Simulation summary

When the gas-phase dissociative ionization e⁻ + W(CO)4(CNMe) → W(CO)3(CNMe)⁺ + CO + 2 e⁻ (CNMe: methyl isocyanide) is calculated with ωB97M-V//ωB97X-D3(BJ) (remark: not checked against measurements; far from the other functionals), the thermochemical threshold energy at 0 K is 8.74 eV.
When the gas-phase dissociative electron attachment e⁻ + Al(iPr)Cl2 → Al(iPr)Cl⁻ + Cl is calculated with CCSD(T)//ωB97X-D3(BJ) (remark: not checked against measurements), the thermochemical threshold energy at 0 K is 3.44 eV.
When the gas-phase ion-pair formation e⁻ + AuMe3(PMe3) → AuMe3⁻ + PMe3⁺ + e⁻ is calculated with PBE0-D3(BJ)//ωB97X-D3(BJ) (remark: not checked against measurements), the thermochemical threshold energy at 0 K is 8.29 eV.
We ran PBE0-D3(BJ)//ωB97X-D3(BJ) on dissociative ionization of gas-phase PbBr₂ by electron impact to give PbBr⁺ + Br + 2e⁻ (remark: not checked against measurements) and found that its thermochemical threshold energy at 0 K is 10.25 eV.